Computed values

* Ta2MoCo (space group Fm-3m, #225): r²SCAN magnetic moment per atom 0.26 μ_B/atom
* C6H5AsN2S2 (space group P-1): r2SCAN+rVV10 splitting of the top two valence bands 0.16 eV